First-principles data

B2GP-PLYP-D3(BJ)//ωB97X-D3(BJ) run on gaseous MnI3, name: manganese triiodide (remark: not checked against measurements) finished: adiabatic ionization potential with rearrangement of the cation = 8.49 eV, adiabatic electron affinity (AEA) = 4.51 eV
ωB97M-V//ωB97X-D3(BJ) run on gaseous Mn(CO)4, name: tetracarbonylmanganese (remark: far from the other functionals; a ground state's spin is unsure) finished: AIE = 6.46 eV